Computed values

## F-doped 2H-WS2 (P63/mmc) with 1% of S sites substituted (3.7×10²⁰ cm⁻³), bulk, supercell with neutral dopants, fixed undoped r2SCAN+rVV10 lattice, Wyckoff site symmetry m, spin-orbit coupling omitted
LAK on r2SCAN+rVV10 geometries results
remark: not checked against measurements; another form is close in energy, and other methods may prefer it
F character of the CBM: 1.5 %
energy of the minority-spin conduction band edge relative to the majority-spin edge: -0.026 eV

## ScAl in Pm-3m, vacancy-mediated migration of Ag, occupying the Sc lattice site, associated with a missing Sc atom
RPBE on r2SCAN geometries results
remark: not checked against measurements; the whole cell distorts, so it may depend on the cell's size; an upper bound; activation energies built on it missed their lab check
migration barrier in all three dimensions: 1.37 eV
highest transition-state energy among the impurity hops, referenced to the ground-state impurity–vacancy complex: 1.33 eV

## am-Ga2O3, O atom (bonded to 2 Ga at 1.79 to 1.84 Å), pristine structure from quench run 6
HSE06 on r2SCAN geometries results
remark: such values missed their lab check; a learned potential made the glass
¹⁷O quadrupole coupling constant (C_Q): -6.13 MHz

## low quartz (silica), pair made of a substitutional Ga impurity at the Si site and a substitutional Zr impurity at the Si site, total magnetic moment 2 μB for q = +1 and 1 μB for q = 0, metastable configuration at q = +1
DD-r2SCAN results
remark: the same atoms are lower as another defect; such values missed their lab check
spectral width of the emission at T = 0 K (e⁻ capture, initial q = +1): 0.65 eV